(100) In2AlP3 surface (space group Imm2), 8.1 Å thick; DFT (PBEsol); ionisation energy 5.43 eV
(010) Ga3PAs2 surface (space group Imm2), 6.0 Å thick; DFT-LDA (remark: doubtful: it includes the strain energy of another functional's geometry); surface formation energy 0.87 J m-2
SnSi2Ge3 (space group P3m1), neutral Sn-on-Ge antisite (next to 1 Si and 3 Sn), 24-atom cell, from the pure elements; MACE-MPA-0 (machine-learned potential); formation enthalpy 0.47 eV
GeSb2S2Te2 (space group R3m), neutral antimony monovacancy (next to 6 Te), 28-atom supercell, referenced to the pure elements; rVV10; formation enthalpy 1.21 eV
Al2S3 (space group R-3c), neutral sulfur monovacancy, 40-site supercell, μ_S at the S-rich limit; DFT (PBEsol); formation enthalpy 3.86 eV
(001) C54-TiSi2 surface, 4.3 Å thick; DFT (PBEsol); workfunction 4.00 eV; vs measured: TiSi2 (Fddd): work function = 3.95 eV
Ge3Si5 (space group P3m1); HSE06@PBE; theoretical largest energy gap near the Fermi level 0.948 eV; theoretical energy gap between occupied and unoccupied states 0.948 eV
(010) AgAl3 surface (space group C2/m), 5.9 Å thick; DFT (PBE); surface formation energy 0.87 J m-2
PdPb2 (space group I4/mcm), (101) surface, 11.3 Å film; DFT-LDA (remark: doubtful: it includes the strain energy of another functional's geometry); surface formation energy 0.79 J m-2
VSi3C4 (space group P3m1), nitrogen-on-carbon substitution (site 4 of 4), 1 out of 16; HSE06 hybrid DFT; net magnetic moment of the simulation cell (spin only) 0.967 μ_B; highest spin moment of any atom 0.229 μ_B
ScNbB2 (space group Pmn21); DFT (PBE); wavenumber of the lowest-lying optical phonon at the Brillouin zone centre (negative if imaginary) 167.9 cm-1
SiGe (space group P63mc), Sb substituting for Ge (site 1 of 2), 1 in 16; DFT (PBEsol); ΔE_sub 0.85 eV
ZrTiO4 (space group Pmma), vanadium-on-titanium substitution, 1 out of 8; r2SCAN meta-GGA; net magnetic moment of the simulation cell (spin only) 1 μ_B; highest spin moment of any atom 0.781 μ_B
(100) Si3C2Ge surface (space group Imm2), 4.8 Å thick; r2SCAN meta-GGA; DOS near E_F (about ±0.2 eV) 0.459 states/eV per atom
KRb3NiHgO4 (space group Amm2); SevenNet-l3i5 (machine-learned potential); G_VRH 12.94 GPa; Young's modulus (Voigt–Reuss–Hill average) 33.28 GPa; maximum phonon frequency at Γ (simulation cell) 778.2 cm-1; energy of mixing ΔE_mix (reference states: KRb3Ni2O4 and KRb3Hg2O4, both in space group Amm2) -2.965 meV atom⁻¹
(110) B3 AlP surface, 3.8 Å thick; DFT-LDA; surface formation energy 0.89 J m-2
NiAs-type PtBi (space group P63/mmc), tin-on-bismuth substitution, 12.5% Sn substitution; DFT (PBEsol); DOS near E_F (about ±0.4 eV) 0.447 states/eV per atom
MgZnSiO4 (space group Imma); DFT (PBEsol); average volume per atom 9.6 Å³ per atom
Sn6C5Ge (space group P3m1), nitrogen-on-carbon substitution (site 5 of 5), 1 out of 15; PET-MAD-S 1.6 (machine-learned potential) (remark: doubtful: it includes the strain energy of another functional's geometry); ΔE_sub -1.12 eV
ZrTiC2 (space group P4/mmm); DFT-LDA (remark: doubtful: it includes the strain energy of another functional's geometry); formation enthalpy -0.81 eV per atom
(0001) omega-Ti surface, 9.3 Å thick; DFT (PBEsol); surface formation energy 2.05 J m-2; vs measured: Ti (phase not stated): mean surface energy = 1.69 J/m² (at the melting point)
MgRuN2 (space group R3m); DFT (PBE); average Fermi velocity 1.787 10⁵ m/s
(100) FeCoNi surface (space group I4mm), 6.2 Å thick; DFT (PBE); workfunction 4.34 eV
Tl2ClI (space group Amm2), sheet, 3 layers; HSE06@PBE (remark: doubtful); conduction band minimum below the vacuum level 3.25 eV